First-principles data

We ran DFT (PBE) on MnVO4 [Cmmm] and found that its formation energy from the elements is -2.04 eV atom⁻¹.
We ran DFT (PBEsol) on CdHgSb2S4Cl2 [Pmn21] (remark: doubtful: it includes the strain energy of another functional's geometry) and found that its formation energy from the elements is -0.52 eV atom⁻¹.
When CoIrSi2 [P2_1] is calculated with DFT (PBEsol) (remark: doubtful: it includes the strain energy of another functional's geometry), the formation energy from the elements is -0.64 eV atom⁻¹.
We ran r2SCAN+D3(BJ) on Ga3In3Se2Te4 [Cm] and found that its formation energy from the elements is -0.48 eV atom⁻¹.
We ran DFT-LDA on ScAlSb2 [R3m] (remark: doubtful: it includes the strain energy of another functional's geometry) and found that its formation energy from the elements is -0.21 eV atom⁻¹.
We ran PET-OMat-S (machine-learned potential) on Co4Fe3Ni [Amm2] and found that its formation energy from the elements is 0.03 eV atom⁻¹.
When P8Th3Y [Pm] is calculated with PET-OMat-S (machine-learned potential), the formation energy from the elements is -1.06 eV atom⁻¹.
We ran DFT-LDA on manganese phosphorus triselenide (MnPSe3) [C2/m] (remark: doubtful: it includes the strain energy of another functional's geometry) and found that its formation energy from the elements is -0.19 eV atom⁻¹.
We ran SevenNet-l3i5 (machine-learned potential) on TiSe [P63/mmc] and found that its formation energy from the elements is -1.11 eV atom⁻¹. Experimentally, TiSe (phase not stated) has a formation enthalpy of -222 kJ/mol (298.15 K, provisional value, uncertainty 42 kJ/mol, phase homogeneity range uncertain, calorimetry).
We ran DFT (PBEsol) on Pb6SSeTe4 [Cmmm] and found that its formation energy from the elements is -0.40 eV atom⁻¹.
We ran PET-OMat-S (machine-learned potential) on Mg3Zn2CdTe6 [P31m] and found that its formation energy from the elements is -0.67 eV atom⁻¹.
We ran rev-vdW-DF2 on GeSiW [I4mm] (remark: doubtful: it includes the strain energy of another functional's geometry) and found that its formation energy from the elements is -0.09 eV atom⁻¹.
When ordered Si0.5Sn0.5 [P3m1] is calculated with DFT-LDA (remark: doubtful: it includes the strain energy of another functional's geometry), the formation energy from the elements is 0.22 eV atom⁻¹.
When Al2BiLuO6 [R3] is calculated with DFT-LDA (remark: doubtful: it includes the strain energy of another functional's geometry), the formation energy from the elements is -2.99 eV atom⁻¹.
We ran PET-MAD-S 1.6 (machine-learned potential) on ordered Sn0.5Ge0.5 [F-43m] and found that its formation energy from the elements is 0.02 eV atom⁻¹.
When a two-dimensional crystal of ordered Mg0.5Zn0.5I2 [P2/m] (1 layer) is calculated with rev-vdW-DF2, the formation energy from the elements is -1.01 eV atom⁻¹.